Simulation summary

## Mg2Ag4Si2SeS7 (Pm, no. 6)
HSE06 results
remark: doubtful: it includes the strain energy of another functional's geometry
energy of mixing from MgAg2SiSe4 and MgAg2SiS4 in the Pmn21 structure: 6.803 meV/atom